First-principles data

C16 Zr2Ni (I4/mcm) by r²SCAN -> ρ 7.29 g cm⁻³, energy above the convex hull of competing phases -1 meV atom⁻¹, E_coh per atom 5.65 eV/atom, DOS at the Fermi level 0.945 per eV per atom; vs lab value: density 7.234 g/cm³ (single crystal, 293 K)
Cs2TeSe4 (C2/m) by r2SCAN+rVV10 -> shear modulus G 10 GPa, modulus of elasticity in tension 25 GPa
NaAu3O4 (Pm-3n) by HSE06 -> theoretical electronic band gap 0.0 eV
F7 Fe3 Li3 O1 (Cc) by HSE06 -> theoretical smallest direct gap 3.84 eV
As1 Ni1 Sb1 (P213) by r²SCAN -> net magnetic moment μ 0.0 Bohr magnetons per atom
Ga3 Ta5 (I4/mcm) by r²SCAN -> shear modulus G 110 GPa, modulus of elasticity in tension 278 GPa
Ba2Mg(CO3)3 (P31c) by HSE06 -> theoretical smallest direct gap 6.16 eV
Ag4Sb2O5 (Pnna) by DD-r2SCANH with spin-orbit coupling -> excess of the smallest direct bandgap over the fundamental bandgap at the DD-r2SCANH level 0.14 eV
Be1 Cd3 S4 (I-42m) by r2SCAN+rVV10 -> ρ 4.52 g cm⁻³, energy above the convex hull of competing phases 26 meV atom⁻¹, E_coh per atom 3.38 eV/atom
Al1 Co4 Fe1 (310) (C2/m) by r²SCAN -> vacuum work function 4.8 eV
Co2ZnGe (Fm-3m) by r²SCAN -> largest atom-resolved magnetic moment 0.76 Bohr magnetons, μ0M 0.00 T, magnitude of the spin polarization at the Fermi level 0.00 %, energy gain of the FM state over the most stable alternative spin configuration -33 meV per magnetic atom
orthorhombic perovskite CaHfS3 by r²SCAN -> shear modulus G 45 GPa, modulus of elasticity in tension 113 GPa
Ni1 O3 Te1 (Pnma), transition: Néel by HSE06 fit to orders -> mean-field T_N from exchange constants fitted to magnetic orderings in HSE06 88 K, Weiss temperature θ from exchange constants fitted to HSE06 spin-configuration energies -85 K, spin-wave bandwidth (HSE06, total-energy mapping) 23 meV, spin-wave speed c from a spin model fitted to HSE06 energies of magnetic orderings 8.7 km/s
Ca4 H6 O1 (P42/nmc) by HSE06 -> net magnetic moment μ 0.0 Bohr magnetons per atom
Al1 Fe1 Hf1 (011) (Amm2) by r²SCAN -> surface energy per unit area 2.2 J/m^2
Ni3CuN (Pm-3m) by r²SCAN -> bulk modulus B 219 GPa
Ag1 Al1 Cd1 Te3 (Cm) by HSE06 -> theoretical smallest direct gap 1.34 eV, theoretical band-gap energy (incl. SOC) 1.21 eV
Co2 F2 O3 Te1 (Pnma) by r2SCAN+U -> bulk modulus B 81 GPa
Fe1 Ni4 (P4/mmm) by r²SCAN -> cell volume per atom 11 Å³ per atom
NiP2O6 (C2/c) by r2SCAN+U -> shear modulus G 47 GPa, modulus of elasticity in tension 118 GPa
Ni5 Si1 (Cmmm) by r2SCAN+rVV10 -> cell volume per atom 10 Å³ per atom
As1 Cd1 P1 (I212121) by an optimally tuned hybrid with spin-orbit coupling -> theoretical electronic band gap 1.2 eV
CaIr3Ga2 (P6/mmm) by r²SCAN -> formation energy from the elements -0.6 eV/atom
Al2 Ge1 N4 Zn1 (I-42m) by r²SCAN -> theoretical electronic band gap 3.4 eV